formula  space group  case  theory  phonon frequency below which 50% of the heat is carried [1/cm]  phonon frequency below which 90% of the heat is carried [1/cm]
rhombohedral Mn₃WO₆  #148  temp. 300 K  r2SCAN+U  50  201
BaMgO2  Cmcm  at 600 K  r²SCAN  77  396
cristobalite-type boron arsenate  -  temp. 300 K  r²SCAN  95  190
Cr4SnSe8  F-43m  at 600 K  r²SCAN  38  78
cubic zinc peroxide  -  temp. 300 K  r²SCAN  75  213
tetragonal SbBO₄  #141  temp. 300 K  r²SCAN  102  274
monoclinic AlTaO₄ (aluminum tantalate)  #12  temp. 600 K  r²SCAN  66  202
orthorhombic Ba₃ZrF₁₀  #63  temp. 300 K  r²SCAN  51  370
tetragonal Rh₂UO₆  #136  temp. 600 K  r²SCAN  74  200
tetragonal ScTaSi₂O₈  #119  temp. 300 K  r²SCAN  94  255
Sr3ScIrO6  R-3c  at 300 K  r²SCAN  77  216
rhombohedral lanthanum tungsten nitride  -  temp. 600 K  r²SCAN  84  387
monoclinic FeB₄O₇  #11  temp. 600 K  r2SCAN+U  137  715
tetragonal Li₄SrN₂  #141  temp. 300 K  r²SCAN  110  373
tetragonal Be₂SnGeP₄  #82  temp. 300 K  r²SCAN  65  125
1T''-niobium ditelluride  -  temp. 600 K  r2SCAN+rVV10  42  91